compound	symmetry	system	method	electronic DOS in a window of about ±0.4 eV centered on the Fermi energy [states/eV per atom]
Cu3ZnAl2	Imma	-3.6% biaxial strain in the (001) plane	WC	0.184
orthorhombic HfAs2	Pnma	-	LDA	0.143